Q: What does SCAN give for Nb2S5 [P2/m] (at 4 GPa) (remark: doubtful: it includes the strain energy of another functional's geometry)?
A: The enthalpy relative to the I4/mmm structure is -366.1 meV/atom.